Calculated properties

According to LDA, Fe3Co2Ni5 (space group P3m1) (remark: doubtful: it includes the strain energy of another functional's geometry) has a formation energy of 0.03 eV/atom.